HSE06 ΔSCF on r2SCAN geometries predicts that an oxygen-on-nitrogen antisite defect adjacent to a nitrogen vacancy defect in disilicon dinitride oxide (Si2N2O) (space group No. 36) (charge 0, atom: Si with 1 O at 1.63 Å, 2 N at 1.74 to 1.76 Å and 1 Si at 2.30 Å, 2.0 Å from the defect) (remark: such values missed their lab check; the frozen core may make Si's shifts 10 to 20% too large) has a binding-energy shift of the Si 2p photoemission peak from its position in the defect-free material of -0.95 eV.
DFT-r2SCAN gives a surface vacancy in fcc Al(210) (bulk-truncated surface) (remark: not checked against measurements; this ideal face wouldn't be stable in equilibrium) a jump attempt frequency across [001] in Vineyard's harmonic transition state theory of 6.1 THz and a ν_imag at the saddle point (magnitude), across [001] of 2.7 THz.
HSE06 on r2SCAN geometries gives a Zn atom (bonded to 4 O at 1.93 to 2.10 Å) in amorphous ternary oxide containing indium and zinc in a mole ratio of 5 to 1 (defect-free, melt-quenched sample 2) (remark: such values missed their lab check; a learned potential made the glass; the sign means little, as η is near 1) a nuclear quadrupole coupling constant C_Q of ⁶⁷Zn of 10.5 MHz.
DFT-r2SCAN predicts that GaAs (F-43m) with Mg on 3.12% of the Ga sites (6.9×10²⁰ cm⁻³) (periodic array of neutral dopants, at the undoped r2SCAN lattice, no spin-orbit coupling) (remark: not checked against measurements) has a Fermi level penetration into the valence band (rigid bands of the pure host, same hole density) of 0.225 eV and a rigid-band density of states at the Fermi level of the undoped host at the same hole concentration of 4.7e+21 per eV per cm³.
LAK on r2SCAN geometries gives an In atom (neighbours O at 2.08, 2.11, 2.14, 2.18 and 2.30 Å; nearest metal In at 3.21 Å; 2.23 Å from the defect) at an O vacancy (charge +1; the missing O was bonded to 4 In; nearest metals In at 1.9 Å, In at 2.2 Å, In at 2.2 Å, In at 2.7 Å and In at 4.0 Å) in amorphous In2O3 (remark: a learned potential made the glass; it may ionize in a larger cell; this form is never the stable one in HSE06) a local s spin magnetization inside the PAW sphere of 0.001 electrons, a p spin population ρ_p inside the atom's PAW sphere of 0.000 electrons and an atomic d spin population ρ_d within the PAW radius of 0.004 electrons.
r2SCAN + Boltzmann transport with a constant mean free path gives Pt2Te3 (space group No. 166) (r2SCAN-optimized geometry) (remark: not checked against measurements; without dispersion, so weakly bound layers or chains may lie too far apart) an orbital contribution to the transverse MR ratio (3-axis avg., B·λ = 100 T·nm) of 2.2 %, an orbital contribution to the transverse MR ratio (3-axis avg., B·λ = 1000 T·nm) of 71 %, a longitudinal Lorentz-force magnetoresistance Δρ/ρ_0 (three-axis mean, B × mean free path = 100 T nm) of 2.5 % and a longitudinal Lorentz-force magnetoresistance Δρ/ρ_0 (three-axis mean, B × mean free path = 1000 T nm) of 65 %.
ωB97M-V//ωB97X-D3(BJ) gives the gas-phase dissociative electron attachment e⁻ + HfMeF3 → HfF3⁻ + CH3 (remark: not checked against measurements) a minimum energy thermochemically required for the reaction at 0 K of 2.26 eV.
r2SCAN+rVV10 gives a Cl atom (bonded to Si) of intact adsorbed SiH2Cl2 on bare a-InGaZnO4 (0.86 nm⁻² coverage) (remark: one small patch, and a learned potential made the glass; at best metastable, as a reacted form is lower) a chlorine–silicon bond length of 2.06 angstrom and a perpendicular height above the outermost heavy atom of the adsorbate-free substrate of 0.9 angstrom.